Crystal & System & Method & Remark & ⟨ICOHP⟩ of F–Ag bonds for an added F atom bound to 4 Ag with at least one of them over 0.6 Å higher than itself [eV] & Average ICOBI(F–Ag) (added F bound to 4 Ag, one or more of which sit over 0.6 Å above it) \\
\hline
initially clean Ag(100) after adsorption of 12.0 F atoms per nm² & periodic surface cell, 1.33 nm² in area & r2SCAN+rVV10 & a rebuilt layer, which a real surface needn't reach; from a provisional projection & -0.75 & 0.10 \\